## Ir$_5$CuZn$_6$ (space group Cmmm)
DFT-r2SCAN results
ρλ along the worst axis: 15.7 ×10⁻¹⁶ Ω m²

## LaPd4CuZn2 (space group R-3m)
DFT-r2SCAN results
ρλ along the worst axis: 15.0 ×10⁻¹⁶ Ω m²

## La$_3$AsPO (space group P2$_1$/m)
r2SCAN+rVV10 results
ρλ along the worst axis: 61.7 ×10⁻¹⁶ Ω m²
transport spin polarisation: -6 %

## Ti$_4$AlC$_2$Sb (space group P-6m2)
DFT-r2SCAN results
ρλ along the worst axis: 63.9 ×10⁻¹⁶ Ω m²